First-principles data

formula & space group & theory & E_mix (ref. Al₂SbAs and Ga₂SbAs, both Cmmm) [meV atom⁻¹] \\
\hline
ordered Al₀.₇₅Ga₀.₂₅Sb₀.₅As₀.₅ & Amm2, No. 38 & DFT-HSE06 & 4.104 \\